Computed values

Gd-doped layered hexagonal GaN (8.33% of cation sites, layers held flat), wz (0001) in-plane lattice, ε∥ = -3%, 1 SQS, Ga44Gd4N48 by DFT (LDA) (remark: not checked against measurements) → total energy difference with respect to the wurtzite-phase film 600.5 meV per formula unit